First-principles data

Task: estimate the r²SCAN result for the (11-20) surface of TmCuAl (space group P-62m).
Answer: γ_surf 1.6 J/m2